Calculated properties

Within r²SCAN ΔSCF on r²SCAN+rVV10 geometries, a surface Hf atom (bonded to 6 O, and to N of the adsorbate; 1.3 Å below the adsorbate-free surface's top heavy atom; one of 2 alike) beside the adsorbed product of the step SiMe3(NMe2) → SiMe3* + NMe2* on clean m-HfO2(-111) (adsorbed at a surface density of 0.76 × 10¹⁴ per cm²) (remark: its lab check passed, but had no case like this; its calibration, in a metal, may not carry over; the product may have lower forms; less sure for a transition metal in a compound) is found to have a Hf 4f7/2 core-electron binding energy (CEBE) from the adsorbate-free substrate's vacuum level on a scale anchored to one measured line of 21.48 eV.